crystal; symmetry; case; theory; remark; result
W2VB4; Immm; -; DFT-r2SCAN; -; theoretical band gap 0.0 eV
SrCuPb; I41md; -; AM05; -; E_form -0.2 eV atom⁻¹
Ag1 Pd2 Sn1; P4/mmm, tetragonal; -; DFT-r2SCAN; -; volume per atom 17 A^3/atom
Al1 Co2 Mn1; Fm-3m, cubic; -0.8% isotropic strain within the (001) plane; r2SCAN-L; -; "density of electronic states g(E) within roughly 0.2 eV on either side of the Fermi level 0.519 states/eV per atom; Fermi-surface average of v_F 1.746 10⁵ m/s; electron spin polarization in an energy window around E_F 71.91 %; maximum local spin moment 2.727 μ_B; E_strain 2.289 meV/atom; mean in-plane stress σ_∥ (positive = tensile) -2.005 GPa"
Cl1 I3 Rb2 Zn1; Immm, orthorhombic; -; SevenNet-l3i5 (machine-learned potential); -; "G_VRH 3.04 GPa; aggregate Young's modulus Y (VRH) 8.42 GPa; ν_H 0.384; aggregate compressional wave velocity V_P 2.025 km s⁻¹; transverse wave speed c_T in a polycrystalline solid 0.880 km s⁻¹; elastic Debye temperature θ_D 86.98 K"
Mn2 V1; C2/m, monoclinic; -; DFT-r2SCAN; doubtful; volume per atom 14 A^3/atom
NbSnO4; P213; -; DFT-HSE06; -; theoretical band gap 0.0 eV
Al1 Hf1 Zr1; P63/mmc, hexagonal; -; DFT (LDA); -; E_form -0.3 eV atom⁻¹
Ba1 Ga3 Mg1; I4mm, tetragonal; -; PET-OMAD-S (machine-learned potential); -; "single-crystal elastic constant C44 3.45 GPa; ν_H 0.390"
Ge1 O4 Ti1; I-4m2, tetragonal; +2.4% isotropic strain within the (001) plane; DFT-r2SCAN; doubtful; effective mass of electrons 1.10 m_0
Mg1 Pb2 S5 Sn2; R3m, rhombohedral; -; DFT-PBEsol; -; "a 4.025 Å; cell parameter along the c axis 49.85 Å; D_calc 5.957 g/cc; avg. NN distance r_NN 2.820 Å"
Te4 W3; P63/m, hexagonal; -1.5% strain applied along the [1-100] axis; DFT-r2SCAN; -; "density of electronic states g(E) within roughly 0.4 eV on either side of the Fermi level 0.558 states/eV per atom; E_strain 1.357 meV/atom; uniaxial stress (tension positive) -1.251 GPa"
Fe1 O6 Os1 Sr1; P312, trigonal; -; DFT-HSE06; doubtful; maximum local spin moment 2.271 μ_B
Al5 Ga3 P8; P3m1, trigonal; -; DFT-PBEsol; without LO-TO splitting; ω_max(Γ) 471 cm^-1
Ba1 Cd1 Sr2 Te4; Cmmm, orthorhombic; -; DFT-r2SCAN; -; hole effective mass (harmonic mean over directions) 0.411 m_0
MgNbNi2; P4/mmm; -; DFT-PBEsol; doubtful; "density of electronic states g(E) within roughly 0.2 eV on either side of the Fermi level 0.613 states/eV per atom; Fermi-surface average of v_F 3.785 10⁵ m/s"
Cd1 Ga1 In1 Se2 Te2; C2, monoclinic; -1.2% strain applied along the [001] axis; AM05; -; "E_strain 0.425 meV/atom; uniaxial stress (tension positive) -0.319 GPa"
Cs1 Mn1 O4 Rb2; I-4, tetragonal; -; PBEsol+SOC; -; net spin moment 0.2 μB/atom
C2 Si1 Ti1; P-4m2, tetragonal; -1% strain applied along the [001] axis; PBEsol on HSE06 bands with spin–orbit coupling; -; "orientation-averaged electron mobility at 300 K 214.4 cm²/Vs; μ_n (∥ stress, 300 K) 114.8 cm²/Vs; electron mobility μ_e at 300 K averaged over directions normal to the stress axis 264.2 cm²/Vs; hole mobility μ_h at 300 K (averaged over directions) 250.9 cm²/Vs; hole mobility along the stress direction at 300 K 337.9 cm²/Vs; average μ_h normal to the stress axis at 300 K 207.3 cm²/Vs"
Al3 Ni2 Ru1; P4/mmm, tetragonal; -; DFT-PBEsol; -; "density of electronic states g(E) within roughly 0.2 eV on either side of the Fermi level 0.383 states/eV per atom; G_VRH 102.0 GPa; aggregate Young's modulus Y (VRH) 258.3 GPa; single-crystal elastic constant C11 275.1 GPa; single-crystal elastic constant C12 144.6 GPa; single-crystal elastic constant C13 124.3 GPa"
Pb1 S2 Se2 Sn2 Zn1; P2/m, monoclinic; -; DFT-HSE06; -; theoretical band gap 0.0 eV
Br6 Ga1 Nb1; R-3, rhombohedral; -; DFT-PBEsol; -; lowest zone-center optical phonon frequency (negative if imaginary) 26.79 cm^-1
Ni3C; R-3c; +2% biaxial strain in the (10-10) plane; DFT-r2SCAN; -; volume per atom 10 A^3/atom
Be2 P4 Si1 Sn1; I-4, tetragonal; -; PET-OMat-S (machine-learned potential); -; "lowest zone-center optical phonon frequency (negative if imaginary) 137.0 cm^-1; directionally averaged lattice thermal conductivity κ_L at 300 K 39.71 W m⁻¹ K⁻¹; in-plane (⊥ c) lattice thermal conductivity at 300 K 42.57 W m⁻¹ K⁻¹; κ_L along the c axis at 300 K 34.01 W m⁻¹ K⁻¹; average lattice thermal conductivity of the isotopically pure crystal at 300 K 43.57 W m⁻¹ K⁻¹"
Se1 Te6 Zn7; R3m, rhombohedral; -; DFT (LDA); -; volume per atom 27 A^3/atom
Cd3 Hg1 Te6 Zn2; Cm, monoclinic; +3% (100) biaxial strain, out-of-plane dimension fixed; DFT-HSE06; -; lowest zone-center optical phonon frequency (negative if imaginary) 29.90 cm^-1
Ir2CoNiCu2Al6; I4mm; -; DFT-HSE06; -; E_form -0.6 eV atom⁻¹
Ca1 I4 Tl2; C2/m, monoclinic; under uniaxial strain of -3.6% in the [010] direction, other dimensions fixed; DFT-PBEsol; -; theoretical band gap 2.2 eV
Cd1 Cl6 Na2 Pb1; R3, rhombohedral; under uniaxial strain of +1.5% in the [1-100] direction, other dimensions fixed; DFT-r2SCAN; without LO-TO splitting; ω_max(Γ) 244 cm^-1
Al5 Cu1 W4; P4/mmm, tetragonal; -; PET-OMat-S (machine-learned potential); -; K_0 152 GPa
Ti2BC; Amm2; -; DFT-r2SCAN; -; E_form -0.8 eV atom⁻¹
InGaS2; R3m; -2% biaxial strain in the (0001) plane; DFT (LDA); -; theoretical lowest direct band-gap energy E_dir 1.372 eV